First-principles data

r²SCAN predicts that ErTiP in P4/nmm has a cell volume per atom of 18.3 Å3/atom.

HSE06 predicts that CaSbF5 in Pbcm has a theoretical E_gap of 6.15 eV.

r²SCAN predicts that ZrAl2Ge in I-4m2 has a mass density of 5.30 g/cm³, a decomposition energy ΔEd (compound minus competing phases) of 60 meV/atom, a cohesive energy of the solid of 4.64 eV/atom and a density of states at the Fermi level of 0.18 per eV per atom.

HSE06 gives TlDySe2 in R-3m a mass density of 7.48 g/cm³ and a decomposition energy ΔEd (compound minus competing phases) of -41 meV/atom. Experiment gives TlDySe2 (R-3m) a density of 7.44 g/cm³ (α-NaFeO2 type, X-ray).